Computed values

Formula & System & Functional & Remark & Result \\
\hline
aluminum-doped HfO2 in the polar Pca2_1 phase, Al on 6.25% of cation sites with compensating V_O on 1.56% of O sites & (111) film, +1% biaxial strain, Hf30Al2O63 SQS cell, single domain, axis 1 = long axis, axis 3 ∥ P (fluorite reference) & r2SCAN & not checked against measurements & stiffness matrix element C44 80 GPa; stiffness matrix element C55 48 GPa; stiffness matrix element C66 97 GPa \\
pristine Cu(111) & reaction HfCp(OMe)3 → Hf(OMe)3* + C5H5* (HfCp(OMe)3 = (cyclopentadienyl)trimethoxohafnium), 0.88 nm² slab cell, gas phase at 10 Pa & transition-state theory on r²SCAN+rVV10 & this method missed its lab check on sticking probabilities; crowded by its periodic images; with estimated vibrations & E_a(from adsorbed state, 250 °C) in the Arrhenius rate law 0.72 eV; log₁₀ of the Arrhenius prefactor for the surface reaction starting from the adsorbed state, in s⁻¹, at 250 °C 12.6; log10 k_fwd (k_fwd in s⁻¹, adsorbed reactant) at 250 °C 5.6; common logarithm of the rate coefficient for the reverse process (per second) at 250 °C 2.8; log10 of the one-way (forward) rate per site in s⁻¹ at 250 °C, with no reverse reaction 1.7 \\
wet-etch step in which aqueous HF2⁻ breaks the Si-N bond of the SiCN cluster model Si(CH2SiH3)(OH)2-NHSiH3 & 3 added explicit waters, c(etchant) = 1 mol/L, along the associative path & LC-ωPBE-D3(BJ)/SMD//B3LYP-D4 & this method missed its lab check & reactant-complex free energy at 25 °C, referenced to the free reactants 19.2 kJ mol⁻¹; G_rel of the 1st TS (forming Si–F bond, 25 °C, zero at separated reactants) 67.8 kJ mol⁻¹; ΔG(INT) vs. separated reactants (adduct, 25 °C) 12.0 kJ mol⁻¹; Gibbs free energy of the product complex relative to the separated reactants at 25 °C -19.3 kJ mol⁻¹ \\
the gas-phase dissociation CrO2H(OiPr)⁻ → CrO2H + OiPr⁻ & - & ωB97M-V//ωB97X-D3(BJ) & not checked against measurements; the double hybrid and the other functionals disagree & energy change on dissociation at 0 K 4.59 eV \\
dissociation of WO((CH3)3CN)* into W((CH3)3CN)* and O* on the W(110) surface & - & optB88-vdW//rev-vdW-DF2 & this method puts whole depositions too far uphill; a bond is so stretched that an adsorbate may be little more than its pieces; a ligand is bound by another atom than usual & ΔE of reaction with adsorbates at infinite separation -0.24 eV \\
Pd atom adsorbed on the mixed Pd–Si termination of Fe2P-type Pd2Si(11-21) & top atoms rearranged into the most stable geometry found in the bulk-terminated surface cell & PBEsol & the same calculation in r2SCAN missed its lab check on pure metals' adatoms; the crystal distorts easily, so it may depend on the cell; the path runs obliquely to this direction & diffusion barrier E_m along [11-2] 0.66 eV; Q_∥ (E_f + E_m) for diffusion parallel to [11-2], stoichiometric crystal at 300 °C 1.62 eV; migration barrier along [11-2] relative to the lowest metastable state on the path 0.44 eV; diffusion barrier E_m perpendicular to [11-2] 0.66 eV; diffusion activation energy normal to [11-2], including the defect formation energy, for the stoichiometric crystal at 300 °C 1.62 eV; hopping barrier across [11-2] measured from the deepest metastable state on the hop path 0.44 eV \\
pristine Mo(110) surface & reaction NMe2* → MeN=CH2* + H* (ligand's decomposition on a metal; following HNMe2 → NMe2* + H), 1.12 nm² supercell & rev-vdW-DF2//r²SCAN+rVV10 & not checked against measurements & E_rxn -0.41 eV; reaction energy to the product, at the best site found -0.81 eV \\
the gas-phase dissociative electron attachment e⁻ + SiFCl2I → SiFClI⁻ + Cl & - & CCSD(T)//ωB97X-D3(BJ) & not checked against measurements & minimum energy thermochemically required for the reaction at 0 K 1.69 eV \\
single Cs atom on freestanding 1H-phase WSe2 monolayer with two Se vacancies on opposite faces at nearest sites & - & RPBE on r²SCAN+rVV10 geometries & not checked against measurements & barrier to cross the sheet from its landing position 7.43 eV \\
single Zr atom on freestanding pristine monolayer NbS2 in the 1H phase & - & rev-vdW-DF2 & the same calculation in r2SCAN+rVV10 missed its lab check & binding strength at the deepest site, measured from the isolated atom (positive if bound) 8.02 eV; energy at the penetration transition state, referenced to the free atom -4.68 eV; energy change on moving one Zr atom from the bulk to its most stable site -1.67 eV; transition-state energy for passing through the sheet, relative to bulk Zr 1.67 eV \\
gaseous TiCp(NH2)2 & name: diamido(cyclopentadienyl)titanium & ωB97X-D3(BJ) & - & shortest center-to-ligand Ti-C distance 2.351 angstrom; longest Ti–C distance from the central atom to a ligand 2.375 angstrom; distance from the titanium centre to a ligand nitrogen atom 1.923 angstrom; min ∠(Cp–Ti–N) 120 °; ∠(Cp–Ti–N)_max 123 °; θ_N-Ti-N 117 ° \\
F_O defect in a-In-Ga-Zn-O with a cation ratio of In:Ga:Zn = 1:1:2 & O site originally coordinated by Ga (1.90 Å), two Zn (2.08 and 2.25 Å) and In (2.09 Å) & r2SCAN & a learned potential made the glass; not checked against measurements; one site in one model; the ion has left its site, so it's more like an interstitial near a neutral vacancy; includes a lasting rearrangement of the glass & transition level ε(-/+) measured down from the CBM -0.45 eV \\
the second intermediate in the aqueous cleavage of the Si-O bond of Si(OSiH3)F2-OSiH3 (a cluster model of SiO2) by HF & 6 further explicit waters, etchant at 1 mol/L, associative path; at this point: adduct & ωB97M-V/SMD//B3LYP-D4 & - & WBI(Si–O_leaving) 0.52; IAO atomic charge at the Si centre 1.92 e; leaving-oxygen IAO charge -0.98 e \\
bixbyite In2O3 & Zn on the In site (Zn_In), charge 0, spin 1/2, on the In site with 6 O at a mean 2.19 Å, about C2 symmetry, nucleus: In with 6 O at 2.17 to 2.22 Å, 2.22 Å from the atom with the most spin, mean of 2 alike & HSE06 & a lower, rearranged state exists; the isotropic part lacks core polarization & Fermi contact hyperfine parameter a of ¹¹⁵In -68.3 MHz; b(¹¹⁵In) (A∥ = a + 2b) -0.87 MHz \\
formation of HN(CH3)2* and Al* from Al(N(CH3)2)* and H* on the Al/Sc-terminated (111) surface of Al3Sc & - & r²SCAN+rVV10//rev-vdW-DF2 & the same calculation in rev-vdW-DF2 missed its lab check; the saddle is only one stage's, and another may be higher; a lower path, on which other bonds change too, may exist; DFT didn't follow the whole path & E_a relative to separately adsorbed reactants 1.57 eV \\
Ga2O3 in the amorphous phase & Ga atom (neighbours O at 1.78, 1.89 and 1.92 Å; nearest metal Ga at 2.97 Å; 1.65 Å from the defect) with the most spin in its sphere at an O vacancy (charge +1; the missing O was bonded to 4 Ga; nearest metals Ga at 1.7 Å, Ga at 2.1 Å, Ga at 2.2 Å, Ga at 2.3 Å and Ga at 3.3 Å) & HSE06 on r²SCAN geometries & not checked against measurements; a learned potential made the glass; this method's Ga and In couplings were 30 to 70% too small in two measured radicals; the isotropic part lacks core polarization; this form is never the stable one in HSE06 & ⁶⁹Ga isotropic hyperfine coupling constant 2768 MHz; smallest-magnitude principal value of the ⁶⁹Ga hyperfine tensor 2689 MHz; principal value of A(⁶⁹Ga) with the second-largest magnitude 2690 MHz; ⁶⁹Ga hyperfine coupling A_zz (largest-magnitude principal value) 2925 MHz \\